HfPtGe2 (space group Pmn21) by r²SCAN+rVV10+SOC (remark: doubtful: it includes the strain energy of another functional's geometry) -> enthalpy of formation -0.52 eV per atom
WCoSi (space group Pnma) by PW91 (remark: doubtful: it includes the strain energy of another functional's geometry) -> enthalpy of formation -0.37 eV per atom
Zr2SnPtS8 (space group C2/m) by GGA-PBEsol (remark: doubtful: it includes the strain energy of another functional's geometry) -> enthalpy of formation -0.91 eV per atom
ordered Cd0.5Zn0.5S (space group P3m1) by WC -> enthalpy of formation -0.71 eV per atom
tantalum(IV) sulfide (space group R-3m) by PET-OMat-S (machine-learned potential) (remark: doubtful: it includes the strain energy of another functional's geometry) -> enthalpy of formation -1.02 eV per atom [measured: TaS2 (hexagonal): formation enthalpy -354 kJ/mol, or -1.223 eV/atom (298 K)]
In3Ga2AlN6 (space group Cm) by DFT-LDA -> enthalpy of formation -0.61 eV per atom
PdNiGe (space group P4/nmm) by GGA-PBE -> enthalpy of formation -0.45 eV per atom
Bi2Se2S (space group P2/m) by PET-OMat-S+D3(BJ) (machine-learned potential) -> enthalpy of formation -0.41 eV per atom